Computed values

We ran AM05 on Cs₃O₄F (space group I4/mmm) (with the lattice vectors of Rb₃O₄F) and found that its density of states within about 0.2 eV of the Fermi energy is 1.127 states/eV per atom.
We ran DFT (PBEsol) on Sc₆Mg₂C (space group Fm3̄m) (with the lattice vectors of Mg₂Sc₆O) and found that its density of states within about 0.2 eV of the Fermi energy is 1.321 states/eV per atom.
We ran r2SCAN meta-GGA on LiCa (space group Pm3̄m) and found that its density of states within about 0.2 eV of the Fermi energy is 0.847 states/eV per atom and its average band velocity magnitude at E_F is 6.049 10⁵ m/s.
We ran vdW-DF2 on TiMoCSi (space group Pmm2) and found that its density of states within about 0.2 eV of the Fermi energy is 0.597 states/eV per atom.
We ran DFT (PBEsol) on CuCaF₆ (space group R3̄) (remark: doubtful: the average over energy may be far from the value at the Fermi level itself, and can even change the other way) and found that its density of states within about 0.2 eV of the Fermi energy is 0.661 states/eV per atom.
When Zn₃Cu₂Y (space group P6/mmm) is calculated with DFT (PBEsol), the density of states within about 0.2 eV of the Fermi energy is 0.466 states/eV per atom, the G_Hill is 54.34 GPa, the E_VRH is 139.6 GPa, the C11 is 171.8 GPa, the C12 is 68.68 GPa and the C13 is 72.39 GPa.
When MAX-phase GaMo₂C (uniaxially strained by -1% along [11̄00]) is calculated with AM05, the density of states within about 0.2 eV of the Fermi energy is 0.538 states/eV per atom, the strain-induced change in total energy is 0.976 meV/atom and the applied uniaxial stress (σ > 0 for tension) is -2.377 GPa.
When ZnAu₃ (space group P6₃/mmc) is calculated with PBEsol+SOC, the density of states within about 0.2 eV of the Fermi energy is 0.307 states/eV per atom.
We ran DFT (PBEsol) on Al₅Ni₄Nb (space group P4/mmm) and found that its density of states within about 0.2 eV of the Fermi energy is 0.381 states/eV per atom, its G_Hill is 79.58 GPa, its E_VRH is 206.4 GPa, its C11 is 241.3 GPa, its C12 is 127.2 GPa and its C13 is 142.9 GPa.
When Ni₂RhLu₃ (space group P4/mmm) (with the lattice vectors of Sc₃RhNi₂) is calculated with HSE12s, the density of states within about 0.2 eV of the Fermi energy is 0.412 states/eV per atom.
We ran r2SCAN meta-GGA on Cu₅Au₃ (space group Cmmm) (under biaxial strain of -2.4% in the (001) plane) and found that its density of states within about 0.2 eV of the Fermi energy is 0.304 states/eV per atom, its strain-induced change in total energy is 7.512 meV/atom and its mean in-plane stress σ_∥ (positive = tensile) is -3.834 GPa.
When SnCuAg₂S₄ (space group I4̄) is calculated with HSE06 hybrid DFT, the density of states within about 0.2 eV of the Fermi energy is 0.588 states/eV per atom.
We ran HSE06 hybrid DFT on AlGaNAs (space group R3m) and found that its density of states within about 0.2 eV of the Fermi energy is 0.084 states/eV per atom.
We ran LAK on Cu3Al5 (space group Fmm2) (on the lattice of Ag3Al5) and found that its density of states within about 0.2 eV of the Fermi energy is 0.367 states/eV per atom.
We ran rSCAN on CdCu₄Ca (space group F4̄3m) and found that its density of states within about 0.2 eV of the Fermi energy is 0.546 states/eV per atom.
We ran OFR2 on Sr2CaAl (space group P4/mmm) and found that its density of states within about 0.2 eV of the Fermi energy is 0.786 states/eV per atom and its average band velocity magnitude at E_F is 3.593 10⁵ m/s.
When Al₂AgRu₃Ti₂ (space group P4/mmm) is calculated with DFT-LDA, the density of states within about 0.2 eV of the Fermi energy is 0.256 states/eV per atom.
We ran r2SCAN meta-GGA on TaPd (space group P4/nmm) and found that its density of states within about 0.2 eV of the Fermi energy is 0.502 states/eV per atom, its average band velocity magnitude at E_F is 4.784 10⁵ m/s, its direction-averaged ω_p is 4.940 eV, its free-carrier plasma energy in the ab plane is 5.447 eV, its c-axis unscreened plasma energy is 3.724 eV and its direction-averaged ρλ is 12.11 10⁻¹⁶ Ω m².
We ran HSE06 hybrid DFT on GaNi₂Pd (space group P4/mmm) (under biaxial strain of +1.6% in the (110) plane) (remark: doubtful: it relaxed to a cell whose proportions differ from the given one's by over 8%) and found that its density of states within about 0.2 eV of the Fermi energy is 0.256 states/eV per atom, its spin polarization ratio near the Fermi energy is 7.67 %, its largest local spin magnetic moment μ_spin is 0.813 Bohr magnetons, its strain-induced change in total energy is 6.081 meV/atom and its mean in-plane stress σ_∥ (positive = tensile) is 4.607 GPa.
When ZnRhRuV (space group F4̄3m) is calculated with r2SCAN meta-GGA, the density of states within about 0.2 eV of the Fermi energy is 0.208 states/eV per atom and the average band velocity magnitude at E_F is 2.574 10⁵ m/s.
We ran HSEsol on CdCa₄Ba (space group P4/mmm) (under biaxial strain of +1.5% in the (001) plane) and found that its density of states within about 0.2 eV of the Fermi energy is 0.892 states/eV per atom.
When InCu₂Ti (space group Fm3̄m) (with the lattice vectors of ScCu₂In) is calculated with DFT-LDA, the density of states within about 0.2 eV of the Fermi energy is 0.500 states/eV per atom and the average band velocity magnitude at E_F is 4.303 10⁵ m/s.
We ran BLYP on Ta2V2CN (space group Pm) and found that its density of states within about 0.2 eV of the Fermi energy is 0.562 states/eV per atom.
We ran N12 on SnHf₃ (space group Pm3̄m) and found that its density of states within about 0.2 eV of the Fermi energy is 0.961 states/eV per atom and its average band velocity magnitude at E_F is 3.084 10⁵ m/s.